Within r2SCAN meta-GGA, CaAlSiO4(OH) (P212121) is found to have a constant-volume specific heat capacity at 298 K of 0.765 J/(g K).